Computed values

Within DFT (PBEsol), ordered Mg$_{0.5}$Zn$_{0.25}$Cd$_{0.25}$Te (Pm) (biaxially strained by +1.2% in the (001) plane) (remark: without LO-TO splitting) is found to have a highest optical phonon frequency at Γ of 254 cm^-1.